Task: estimate the rev-vdW-DF2 result for an ordered monolayer of the thiol C6H6S (R-SH → RS* + H*, R = phenyl, H* on a surface anion) on unfunctionalized MgO(100) (3.79 molecules per nm², 2 per cell) (remark: protons moved, so the layer isn't quite the equation's product).
Answer: mean number of bonds to the surface 1 per molecule and mean bond length from the molecule's S to the surface's Mg 2.71 Å

Task: estimate the rev-vdW-DF2 result for an ordered monolayer of the thiol C6HF5S (R-SH → RS* + ½ H2, R = pentafluorophenyl) on pristine Al(111) (3.63 molecules per nm², 2 per cell).
Answer: mean number of bonds to the surface 2 per molecule and mean bond length from the molecule's S to the surface's Al 2.47 Å

Q: What does rev-vdW-DF2 give for an ordered monolayer of the thiol C6H6S (R-SH → RS* + ½ H2, R = phenyl) on bare Cu(110) (3.19 molecules per nm², 2 per cell) (remark: without the metal adatoms that real thiolates bind; a ring has leant over, and binds through its carbons)?
A: The mean number of bonds to the surface is 4 per molecule, the mean bond length from the molecule's S to the surface's Cu is 2.27 Å and the mean bond length from the molecule's C to the surface's Cu is 2.36 Å.

Task: estimate the rev-vdW-DF2 result for an ordered monolayer of the phosphonic acid C6H7O3P (R-PO(OH)2 → RPO3H* + H*, R = phenyl, H* on a surface anion) on bare AlN(10-10) (3.24 molecules per nm², 1 per cell) (remark: protons moved, so the layer isn't quite the equation's product).
Answer: mean number of bonds to the surface 2 per molecule and mean bond length from the molecule's O to the surface's Al 1.76 Å

Task: estimate the rev-vdW-DF2 result for an ordered monolayer of C6H6O (R-OH → RO* + ½ H2, R = phenyl) on unfunctionalized TiN(100) (3.2 molecules per nm², 2 per cell) (remark: a ring has leant over, and binds through its carbons).
Answer: mean number of bonds to the surface 2.5 per molecule, mean bond length from the molecule's O to the surface's Ti 1.96 Å and mean bond length from the molecule's C to the surface's Ti 2.81 Å

Task: estimate the rev-vdW-DF2 result for an ordered monolayer of the thiol C7H8S (R-SH → RS* + H*, R = benzyl, H* on a surface anion) on bare monoclinic ZrO2(-111) (4.51 molecules per nm², 2 per cell) (remark: protons moved, so the layer isn't quite the equation's product).
Answer: mean number of bonds to the surface 1.5 per molecule and mean bond length from the molecule's S to the surface's Zr 2.81 Å

Q: What does rev-vdW-DF2 give for an ordered monolayer of the phosphonic acid C6H2F5O3P (R-PO(OH)2 → RPO3H* + ½ H2, R = pentafluorophenyl) on pristine Ta(110) (3.26 molecules per nm², 2 per cell)?
A: The mean number of bonds to the surface is 4 per molecule and the mean bond length from the molecule's O to the surface's Ta is 2.27 Å.